First-principles data

HoSCl (space group Pmmn), at 8 GPa
functional: rev-vdW-DF2+SOC
maximum site-projected spin moment: 3.628 μ_B
magnitude of the largest atomic orbital magnetic moment: 3.034 μ_B

PdAuGa2 (space group P4/mmm)
functional: DFT (PBEsol)
formation energy per atom: -0.3 eV/atom